Calculated properties

* cubic yttrium(III) oxide, Si replacing Y (SiY), on the Y site with 6 O neighbours at a mean 2.28 Å, net spin 0 μB at charge +1 and 1 μB at charge 0: HSE06 (remark: one charge is never the lowest (negative U)) mass-weighted displacement ΔQ between the charge states (+1/0) 2.59 amu^½ Å, largest displacement of an atom between the charge states (+1/0) 0.14 Å
* nickel monoaluminide (NiAl) (Pm$\bar{3}$m, No. 221), Ru-O complex (substitutional Ru and off-center substitutional O on two Ni sites), CsCl type structure, 108-site supercell, 3.37 Å apart, on lattice sites 4.05 Å apart, sharing 3 host neighbours, O beside 4 Al and 1 Ni: RPBE on rescaled r²SCAN geometries (remark: not checked against measurements; may include binding to the vacancy beside O) binding energy (positive if they attract) 0.084 eV